Calculated properties

According to r2SCAN+rVV10, polar Pca2₁ HfO$_2$ with cation-site fractions of 3.12% Si and 3.12% Ti (stress-free, one quasi-random Hf30SiTiO64 cell, uniform polarization reversal with the polar and spacer layers swapping roles) (remark: this method missed its lab check; real films switch at far lower fields) has an intrinsic coercive field from the maximum slope of the switching path, forward of 11.5 MV/cm and an ideal coercive field from the steepest point of the switching energy profile, backward of 10.3 MV/cm.

According to r2SCAN+rVV10, Pca2₁ Hf$_{0.5}$Zr$_{0.5}$O$_2$ with 12.5% Ga on cation sites, compensated by vacancies on 3.12% of O sites ((111) film at +2% biaxial strain, one quasi-random Hf14Zr14Ga4O62 cell, uniform polarization reversal with oxygen crossing the cation planes, through Pbcm) (remark: this method missed its lab check; the polar phase is strongly distorted; includes an atom's hop to another site; real films switch at far lower fields) has an intrinsic coercive field from the maximum slope of the switching path, forward of 13.3 MV/cm and an ideal coercive field from the steepest point of the switching energy profile, backward of 11.2 MV/cm.